Crystal  Space group  System  Theory  Remark  Result
Mg3PI3  Pm, no. 6  -  TASK  doubtful  electron band mass 0.49 m0
Ca4BiSe2I  I4/mmm, no. 139  at the lattice parameters of Ca4BiTe2I  TPSSh  -  theoretical lowest direct band-gap energy E_dir 1.946 eV
PtAu3  C2/m  +2.4% biaxial strain in the (001) plane, other dimensions held  GGA-PBEsol  -  theoretical Eg 0.00 eV
ordered In0.2Al0.8P0.2As0.8  R3m, no. 160  uniaxially strained by +1.5% along [0001], zero transverse strain  GGA-PBEsol  -  theoretical Eg 0.76 eV